Simulation summary

| formula | space group | system | observed | method | result |
|---|---|---|---|---|---|
| Mg<sub>11</sub>Hf<sub>11</sub>TiAgB<sub>48</sub> | P6/mmm, no. 191 | - | - | PBEsol | density 6.92 g/cm³; energy above competing phases 69 meV/atom; states at Fermi level 0.12 per eV per atom |
| AlSbO4 | I41md | - | - | G₀W₀@r2SCAN, before the exciton | computed band gap by G0W0, before the exciton 4.35 eV |
| Lu<sub>8</sub>O<sub>11</sub> | Cc, no. 9 | - | - | HSE06 | computed least direct gap 2.08 eV |
| MgCo2O4 | Fd-3m | - | - | r2SCAN+U | bulk modulus 215 GPa |
| Zn3BeTe4 | Pmn21 | - | - | r2SCAN+rVV10, harmonic | lowest optical phonon at Γ (negative if imaginary) by r2SCAN 45 cm⁻¹; highest phonon at Γ without the LO shift by r2SCAN 442 cm⁻¹; lowest phonon among the waves that double the cell (negative if imaginary) by r2SCAN 37 cm⁻¹; most imaginary phonon (negative, or 0 if there is none) by r2SCAN 0 cm⁻¹; top of the phonon spectrum by r2SCAN 454 cm⁻¹; mean phonon frequency by r2SCAN 165 cm⁻¹ |
| (N<sub>2</sub>O)(CF<sub>4</sub>)<sub>2</sub>(PF<sub>5</sub>)<sub>5</sub> | R3m, no. 160 | - | - | r2SCAN+rVV10 | depth of the self-trapped hole's level 1.88 eV; hole self-trapping energy 0.60 eV |
| BeZnSi<sub>2</sub>As<sub>4</sub>(1 0 0) surface | I-4, no. 82 | slab: large | - | the study of adsorption in HSE06+D4 (starting from r2SCAN's structures) | adsorption energy of CO by HSE06+D4 -0.84 eV |
| CsHf2Ge2As2 | I4/mmm | - | - | r2SCAN+rVV10 | bulk modulus 72 GPa |
| GdSc15O24 | R-3 | - | - | a learned potential, Reuss's bound at 300 K, on a structure that the potential relaxed and DFT didn't | Reuss bulk modulus at 300 K by a learned potential 177.2 GPa |
| Li2MgSiTe2Se2 | P1 | - | - | r2SCAN+rVV10 | volume 26.8 Å³/atom |
| Pd<sub>5</sub>Be<sub>4</sub>P(0 0 1) surface | Amm2, no. 38 | - | - | RPBE | adsorption energy of H by RPBE -0.39 eV; adsorption energy of S by RPBE -1.67 eV; adsorption energy of H less that of S by RPBE 1.28 eV |
| 1T-cobalt diselenide | - | - | CoSe2 (trogtalite, Pa-3): density = 7.162 g/cm³ (298 K, X-ray cell volume) | r2SCAN+rVV10 | density 6.77 g/cm³; energy above competing phases 55 meV/atom; cohesive energy 3.77 eV/atom; states at Fermi level 0.55 per eV per atom |
| PtCuZn<sub>2</sub> | I4/mmm, no. 139 | - | - | r2SCAN+rVV10 | volume 13.2 Å³/atom |
| SrIr<sub>4</sub>Al<sub>2</sub>Si<sub>2</sub> | P4/mmm, no. 123 | - | - | PBEsol | bulk modulus 174 GPa |
| ZrAsP | P4/nmm | - | - | r²SCAN | density 6.10 g/cm³; energy above competing phases 42 meV/atom; cohesive energy 4.98 eV/atom; states at Fermi level 0.35 per eV per atom |
| Ba9Nb7F53 | P1 | - | - | HSE06 | computed band gap 5.87 eV |
| Sc<sub>6</sub>Nb<sub>3</sub>C<sub>8</sub> | P-31m, no. 162 | - | - | PBEsol | shear modulus 131 GPa; Young's modulus 317 GPa |
| La<sub>12</sub>CoNi<sub>9</sub>Ir<sub>2</sub>Al<sub>12</sub> | Pm, no. 6 | - | - | r2SCAN+rVV10 | formation energy -0.54 eV/atom |
| MgRu<sub>2</sub>S<sub>3</sub> | I4/mmm, no. 139 | - | - | r²SCAN | net magnetic moment 0.00 μB/atom |
| defect pyrochlore Pb<sub>4</sub>Ru<sub>4</sub>O<sub>13</sub> | - | - | - | r2SCAN+rVV10 | formation energy -1.31 eV/atom |
| NaMnW2O8 | P-1, no. 2 | - | - | r²SCAN | volume 14.0 Å³/atom |
| SrY<sub>2</sub>Se<sub>4</sub> | Pnma, no. 62 | - | - | r2SCAN+rVV10 | volume 27.5 Å³/atom |
| Ge<sub>4</sub>TeSe<sub>3</sub> | P6<sub>3</sub>mc, no. 186 | - | - | r2SCAN+rVV10 | computed band gap 0.13 eV |
| Sr<sub>3</sub>Hf<sub>2</sub>Ta<sub>2</sub>N<sub>8</sub>(0 0 1) surface | C2/m, no. 12 | - | - | r²SCAN | surface energy 1.17 J/m2 |